Calculated properties

| compound | space group | case | method | remark | result | expt. |
|---|---|---|---|---|---|---|
| FeCo4 | I4/mmm | - | DFT (PBEsol) | - | bulk modulus 224 GPa | - |
| MgPbO2(100) slab | P4/nmm | 9.6 Å film | HSE06+D3(BJ) | - | calculated smallest direct gap 2.347 eV | - |
| AgPd2AuSn2 | P-3m1 | - | DFT (PBEsol) | - | lowest optical phonon at the zone centre (negative if imaginary) 36.51 cm⁻¹ | - |
| SnSi4C3Ge2 | Cm | neutral germanium-on-silicon antisite (GeSi) (site 2 of 4), 30-atom cell, from the pure elements | DFT (PBEsol) | doubtful: it includes the strain energy of another functional's geometry | formation energy 0.3 eV | - |
| RuRhCo2(110) slab | P4/mmm | 7.4 Å film | DFT (PBE) | - | mean distance to the nearest neighbour 2.501 Å; distance between the film's outermost nuclei 5.620 Å; shortest distance between two atoms 2.486 Å | - |
| GeSi4(001) slab | C2/m | 8.3 Å film, hydrogen-capped | rSCAN | - | calculated band gap 1.7 eV | Si0.8Ge0.2 (alloy, amorphous): optical gap = 1.62 eV (film, hydrogenated (a-Si1-xGex:H), glow discharge) |
| CuAgBr2 | R3m | - | DFT (PBEsol) | - | calculated band gap 0.3 eV | - |
| MgZn4S5(11-20) slab | R3m | 5.8 Å film | DFT (PBE) | - | electron affinity 3.4 eV | - |
| μ-Ta6Fe7 | - | - | optB86b-vdW | - | net magnetic moment 0.6 μB/atom | - |
| SiGe3O8 | P3m1 | - | DFT (PBEsol) | doubtful: it includes the strain energy of another functional's geometry | energy of mixing from SiO2 and GeO2 in the P63/mmc structure 9.179 meV/atom | - |
| ThPd | Pnma | silver at the palladium position (AgPd), 1 in 16 | r2SCAN meta-GGA | - | lattice constant a 7.295 Å; lattice constant b 4.582 Å; lattice constant c 5.876 Å; mean distance from the doped site to its 9 nearest neighbours 3.093 Å; change in volume per atom 0.519 % | - |
| γ-Nb4N3 | I4/mmm | oxygen at the nitrogen position (ON) (site 1 of 2), 16.7% O | DFT (PBE) | - | density of states within about 0.4 eV of the Fermi level 0.371 states/eV per atom | - |
| InAgTe2(100) slab | P-42_1m | 3.7 Å film | DFT (PBEsol) | doubtful: it includes the strain energy of another functional's geometry | surface energy 0.4 J/m2 | - |
| Al5Sb3As2 | Imm2 | - | HSE06@PBE | - | calculated band gap 1.5 eV | - |
| willemite-II Si3N4 | - | neutral vacancy on the silicon sublattice (VSi), 28-atom cell | PBE+D3 | - | net spin moment of the cell 4 μB; largest spin moment on one atom 0.233 μB | - |
| SnGe2SeTe2 | P3m1 | - | DFT (PBEsol) | - | calculated band gap 0.2 eV | - |
| scrutinyite-type SnO2(100) slab | - | 9.6 Å film | rigid-ion Morse (force field) | - | surface energy 2.6 J/m2 | - |
| Pb3Sn2S4Se(11-20) slab | R3m | 6.4 Å film | DFT (PBE) | - | surface energy 0.4 J/m2 | - |
| HfZrAu4(100) slab | C2/m | 8.7 Å film | DFT (PBE) | - | work function 4.7 eV | - |
| PdNiAlBi | Pmn21 | (100) surface, 12.5 Å film | DFT (PBE) | - | work function 4.4 eV | - |
| WC-type HfS | P-6m2 | - | DFT (PBE) | - | density of states within about 0.4 eV of the Fermi level 0.118 states/eV per atom | - |
| MnP-type VS(100) slab | - | 8.8 Å film | DFT (PBEsol) | - | density of states within about 0.2 eV of the Fermi level 0.823 states/eV per atom | - |
| AsVO4 | Cmcm | - | DFT (PBE) | - | volume 12 Å³/atom | - |
| Cd3Mn2ZnO6 | Cm | - | PET-OMat-S (machine-learned potential) | - | volume 15 Å³/atom | - |
| CoNiSi4 | P4/mmm | Ge substituting for Si, under -1% of biaxial strain in the (001) plane, 1 in 16 | DFT (PBEsol) | - | lattice constant a 3.733 Å; lattice constant c 5.436 Å; mean distance from the doped site to its 4 nearest neighbours 2.338 Å; change in volume per atom 0.690 % | - |
| TbYGa4 | P6/mmm | neutral vacancy on the gallium sublattice (VGa), 24-atom cell | DFT (PBEsol) | doubtful | density of states within about 0.4 eV of the Fermi level 1.435 states/eV per atom; net spin moment of the cell 23.93 μB | - |
| In3GaN4 | P-43m | lead at the indium position (PbIn), 1 in 12 | DFT (PBEsol) | - | lattice constant a 4.877 Å; mean distance from the doped site to its 4 nearest neighbours 2.211 Å; change in volume per atom 1.289 % | - |
| Mg3ZnO4(100) slab | I4/mmm | 8.5 Å film | DFT-LDA | - | electron affinity 2.6 eV | - |
| TiMo(010) slab | Cmmm | 13.8 Å film | DFT-LDA | - | density of states within about 0.2 eV of the Fermi level 1.130 states/eV per atom | - |
| zinc blende MgSe(110) slab | F-43m | 8.4 Å film | PW91 | doubtful: it includes the strain energy of another functional's geometry | surface energy 0.4 J/m2 | - |
| Ru2B3 | P6_3/mmc | carbon at the boron position (CB) (3-fold site), 16.7% C | r2SCAN meta-GGA | - | lattice constant a 2.828 Å; lattice constant c 13.63 Å; mean distance from the doped site to its 3 nearest neighbours 1.638 Å; change in volume per atom 0.788 % | - |
| Ge5Si7 | Cm | neutral vacancy on the germanium sublattice (VGe) (site 5 of 5), 36-atom cell, Si-rich | rSCAN | doubtful: it includes the strain energy of another functional's geometry | formation energy 3.3 eV | - |